Calculated properties

ScTiO2(BO3) (space group Cc), temperature: 300, grain: 20; Boltzmann equation in PET-MAD, on a structure that the potential relaxed and DFT didn't; direction-averaged κ_L for 20 nm grains at 300 K from the phonon BTE with an MLIP: 3.06 W m⁻¹ K⁻¹
MgTiAs₂O₈ (space group Cmmm), temperature: 300, grain: 20; Boltzmann equation in PET-MAD, on a structure that the potential relaxed and DFT didn't; direction-averaged κ_L for 20 nm grains at 300 K from the phonon BTE with an MLIP: 6.99 W m⁻¹ K⁻¹
SrO (space group Fm3̄m), temperature: 300, grain: 20; Boltzmann equation in PET-MAD, on a structure that the potential relaxed and DFT didn't; direction-averaged κ_L for 20 nm grains at 300 K from the phonon BTE with an MLIP: 4.25 W m⁻¹ K⁻¹
SiC (space group F-43m), temperature: 300, grain: 20; Boltzmann equation in PET-MAD, on a structure that the potential relaxed and DFT didn't; direction-averaged κ_L for 20 nm grains at 300 K from the phonon BTE with an MLIP: 36.19 W m⁻¹ K⁻¹
CdIn₂SiN₄ (space group I4̄2m), temperature: 300, grain: 20; Boltzmann equation in PET-MAD, on a structure that the potential relaxed and DFT didn't; direction-averaged κ_L for 20 nm grains at 300 K from the phonon BTE with an MLIP: 4.50 W m⁻¹ K⁻¹
ZnIn₂GeN₄ (space group I4̄2m), temperature: 300, grain: 20; Boltzmann equation in PET-MAD, on a structure that the potential relaxed and DFT didn't; direction-averaged κ_L for 20 nm grains at 300 K from the phonon BTE with an MLIP: 6.36 W m⁻¹ K⁻¹
LiAl₂TaO₆ (space group R3), temperature: 300, grain: 20; Boltzmann equation in PET-MAD, on a structure that the potential relaxed and DFT didn't; direction-averaged κ_L for 20 nm grains at 300 K from the phonon BTE with an MLIP: 3.23 W m⁻¹ K⁻¹
CdIn₂GeN₄ (space group I4̄2m), temperature: 300, grain: 20; Boltzmann equation in PET-MAD, on a structure that the potential relaxed and DFT didn't; direction-averaged κ_L for 20 nm grains at 300 K from the phonon BTE with an MLIP: 5.38 W m⁻¹ K⁻¹
MgZnSiO₄ (space group Imma), temperature: 300, grain: 20; Boltzmann equation in PET-MAD, on a structure that the potential relaxed and DFT didn't; direction-averaged κ_L for 20 nm grains at 300 K from the phonon BTE with an MLIP: 4.34 W m⁻¹ K⁻¹
3C-AlN, temperature: 300, grain: 20; Boltzmann equation in PET-MAD, on a structure that the potential relaxed and DFT didn't; direction-averaged κ_L for 20 nm grains at 300 K from the phonon BTE with an MLIP: 39.72 W m⁻¹ K⁻¹
Sr2AlVO6 (space group Fm-3m), temperature: 300, grain: 20; Boltzmann equation in PET-MAD, on a structure that the potential relaxed and DFT didn't; direction-averaged κ_L for 20 nm grains at 300 K from the phonon BTE with an MLIP: 5.22 W m⁻¹ K⁻¹
ZnBeO₂ (space group P4̄m2), temperature: 300, grain: 20; Boltzmann equation in PET-MAD, on a structure that the potential relaxed and DFT didn't; direction-averaged κ_L for 20 nm grains at 300 K from the phonon BTE with an MLIP: 13.08 W m⁻¹ K⁻¹